Q: What does HSE06 give for Ge on Y's site in cubic Y2O3 [Ia-3] (on the 8a site with 6 O neighbours at a mean 2.28 Å)?
A: The distance from the Ge atom to its nearest neighbour, O (charge +1) is 1.98 Å, the displacement of the Ge atom from the lattice site (charge +1) is 0.00 Å, the distance from the Ge atom to its nearest neighbour, O (charge -1) is 1.96 Å and the displacement of the Ge atom from the lattice site (charge -1) is 0.36 Å.

Q: What does DD-RSH-CAM give for Ge on Nb's site in ferroelectric LiNbO3 [R3c] (remark: this charge state isn't settled)?
A: The distance from the Ge atom to its nearest neighbour, O (charge +3) is 1.72 Å, the displacement of the Ge atom from the lattice site (charge +3) is 0.76 Å, the distance from the Ge atom to its nearest neighbour, O (charge +2) is 1.74 Å, the displacement of the Ge atom from the lattice site (charge +2) is 0.70 Å, the distance from the Ge atom to its nearest neighbour, O (charge -1) is 1.83 Å and the displacement of the Ge atom from the lattice site (charge -1) is 0.03 Å.

Q: What does HSE06 give for a Ge_{Ti} center in PZT 50/50 [R3m, No. 160] (remark: this charge state isn't settled)?
A: The distance from the Ge atom to its nearest neighbour, O (charge +2) is 1.76 Å, the displacement of the Ge atom from the lattice site (charge +2) is 0.49 Å, the distance from the Ge atom to its nearest neighbour, O (charge 0) is 1.88 Å, the displacement of the Ge atom from the lattice site (charge 0) is 0.09 Å, the distance from the Ge atom to its nearest neighbour, O (charge -2) is 1.91 Å and the displacement of the Ge atom from the lattice site (charge -2) is 0.33 Å.

Q: What does DD-RSH-CAM give for a Ge_{Zr} center in ferroelectric orthorhombic zirconia?
A: The distance from the Ge atom to its nearest neighbour, O (charge +2) is 1.81 Å, the displacement of the Ge atom from the lattice site (charge +2) is 0.36 Å, the distance from the Ge atom to its nearest neighbour, O (charge 0) is 1.84 Å, the displacement of the Ge atom from the lattice site (charge 0) is 0.24 Å, the distance from the Ge atom to its nearest neighbour, O (charge -2) is 1.93 Å and the displacement of the Ge atom from the lattice site (charge -2) is 0.33 Å.

Q: What does r2SCAN give for Ge on Hf's site in HfZrO4 [P-1] (an ordered alloy)?
A: The distance from the Ge atom to its nearest neighbour, O (charge +2) is 1.84 Å, the displacement of the Ge atom from the lattice site (charge +2) is 0.25 Å, the distance from the Ge atom to its nearest neighbour, O (charge +1) is 1.86 Å, the displacement of the Ge atom from the lattice site (charge +1) is 0.24 Å, the distance from the Ge atom to its nearest neighbour, O (charge 0) is 1.87 Å and the displacement of the Ge atom from the lattice site (charge 0) is 0.23 Å.

Task: estimate the HSE06 result for a Ge_{Ga} center in indium gallium zinc oxide [R3m, No. 160].
Answer: distance from the Ge atom to its nearest neighbour, O (charge +1) 1.83 Å and displacement of the Ge atom from the lattice site (charge +1) 0.00 Å